vdW-DF2 gives InSiTe₃ in #162 (+0.5% (0001) biaxial strain) an energy relative to the unstrained cell of 0.371 meV/atom and a mean in-plane stress, positive in tension of 0.328 GPa.
rVV10 predicts that HfZr₃Se₁₂ in #8 ([010] axis strained uniaxially by -3%) has an energy relative to the unstrained cell of 7.891 meV/atom and a uniaxial stress, positive in tension of -2.784 GPa.
optPBE-vdW predicts that Hg₃Zn₂S₅ in #160 (-1% (11-20) biaxial strain) has an energy relative to the unstrained cell of 1.449 meV/atom and a mean in-plane stress, positive in tension of -0.872 GPa.
SevenNet-0 (machine-learned potential) predicts that UNi₄In in #216 ([110] axis strained uniaxially by +0.5%) has an energy relative to the unstrained cell of 0.090 meV/atom and a uniaxial stress, positive in tension of 0.397 GPa.
PET-OMat-S (machine-learned potential) gives Ga3AlPAs3 in Pmm2 (+1.5% uniaxial strain along [100]) an energy relative to the unstrained cell of 1.666 meV/atom and a uniaxial stress, positive in tension of 1.533 GPa.
PET-OMat-S (machine-learned potential) gives Ca2Co2CuO5 in Amm2 (+1% biaxial strain in the (001) plane) an energy relative to the unstrained cell of 0.933 meV/atom and a mean in-plane stress, positive in tension of 1.116 GPa.
r2SCAN meta-GGA gives CaCuZn₂Se₄ in #121 ([110] axis strained uniaxially by +2.4%) an energy relative to the unstrained cell of 1.081 meV/atom and a uniaxial stress, positive in tension of 0.554 GPa.
MACE-MPA-0+D3(BJ) (machine-learned potential) predicts that silicon(IV) selenide (SiSe₂) in #164 (+2.25% (0001) biaxial strain) has an energy relative to the unstrained cell of 11.89 meV/atom and a mean in-plane stress, positive in tension of 3.909 GPa.
SevenNet-0 (machine-learned potential) gives Mg₄ZrAg₅ in #123 (-1% (110) biaxial strain) an energy relative to the unstrained cell of 0.959 meV/atom and a mean in-plane stress, positive in tension of -0.825 GPa.
CHGNet 0.3.0 (machine-learned potential) gives TaCoNi₂ in #38 (+1.5% (001) biaxial strain) an energy relative to the unstrained cell of 2.747 meV/atom and a mean in-plane stress, positive in tension of 2.394 GPa.
GFN1-xTB (tight binding) gives Zr₂Ti₅C₃N₄ in #160 ((0001) plane strained biaxially by +2.4%, remaining dimensions unchanged) (remark: doubtful: the cell isn't fully relaxed) an energy relative to the unstrained cell of 12.37 meV/atom and a mean in-plane stress, positive in tension of 10.43 GPa.
CHGNet 0.3.0 (machine-learned potential) gives Ruddlesden-Popper distrontium titanate in #139 (+1.5% (001) biaxial strain) an energy relative to the unstrained cell of 3.756 meV/atom and a mean in-plane stress, positive in tension of 2.664 GPa.
PET-OMat-S (machine-learned potential) predicts that iridium monosilicide (IrSi) in #14 ((001) plane strained biaxially by +2.4%, remaining dimensions unchanged) has an energy relative to the unstrained cell of 24.41 meV/atom and a mean in-plane stress, positive in tension of 10.77 GPa.
DFT (PBEsol) gives Ir₃Si in #140 (-2% (110) biaxial strain) an energy relative to the unstrained cell of 20.88 meV/atom and a mean in-plane stress, positive in tension of -12.19 GPa.
PET-OMat-S (machine-learned potential) predicts that A15 Cr₃Pt (+2.25% (111) biaxial strain) has an energy relative to the unstrained cell of 3.015 meV/atom and a mean in-plane stress, positive in tension of 1.641 GPa.
DFT (PBEsol) predicts that D019 Fe₃Ga ([0001] axis strained uniaxially by -2%) has an energy relative to the unstrained cell of 3.904 meV/atom and a uniaxial stress, positive in tension of -5.348 GPa.